Be(0001) (P63/mmc) on a V2O5(001) (P21/m) substrate / r2SCAN+rVV10 / shortest distance across 1.49 Å / interface dipole -1.86 eV
P42/nmc HfO2(101) on Cc Ga2S3(010) / r2SCAN+rVV10 / shortest distance across 1.85 Å
Th(100) (Fm-3m) on a HfO2(001) (P42/nmc) substrate / r2SCAN+rVV10 / shortest distance across 2.49 Å / interface dipole -0.63 eV
Fm-3m ThN(100) on Pmc21 ScAlN2(010) [wurtzite (10-10)] / r2SCAN+rVV10 / shortest distance across 2.26 Å / interface dipole 0.58 eV
Cu3Sn(100) (Pmmn) on a SnSe(100) (Pnma) substrate / r2SCAN+rVV10 / shortest distance across 2.73 Å / interface dipole 0.41 eV
Mo5Si3(100) (I4/mcm) on a SiO2(001) (I-42d) substrate / r2SCAN+rVV10 / shortest distance across 1.91 Å
HfO2(100) (Pca21) on a Sr3GeO(010) (Pnma) substrate / r2SCAN+rVV10 / shortest distance across 1.97 Å / interface dipole 1.07 eV
Nb(100) (Im-3m) on a CuAlO2(01-12) (R-3m) substrate / r2SCAN+rVV10 / shortest distance across 2.06 Å / interface dipole 0.22 eV
Pm-3m AuZn(110) on F-43m AlP(110) / r2SCAN+rVV10 / shortest distance across 2.39 Å / interface dipole 0.16 eV
Ag(111) (Fm-3m) on a CrI3(0001) (R-3) substrate / r2SCAN+rVV10 / shortest distance across 2.88 Å / interface dipole -0.57 eV
Sc2C(01-11) (P-3m1) on a ScPdSb(110) (F-43m) substrate / r2SCAN+rVV10 / shortest distance across 2.20 Å / interface dipole -0.85 eV
Ni3Sn4(100) (C2/m) on a BaCu4S3(010) (Cmcm) substrate / r2SCAN+rVV10 / shortest distance across 2.15 Å / interface dipole 1.74 eV
SrSn(001) (Cmcm) on an As2Te3(100) (C2/m) substrate / r2SCAN+rVV10 / shortest distance across 2.66 Å / interface dipole -0.94 eV
TbAs(100) (Fm-3m) on a CdTe(100) (F-43m) substrate / r2SCAN+rVV10 / shortest distance across 2.64 Å / interface dipole -0.61 eV
P63/m Nb3Te4(10-10) on Pnnm FeAs2(010) / r2SCAN+rVV10 / shortest distance across 2.53 Å / interface dipole -1.32 eV
Ta2B(101) (I4/mcm) on a CuSbS2(001) (Pnma) substrate / r2SCAN+rVV10 / shortest distance across 1.96 Å / interface dipole -1.14 eV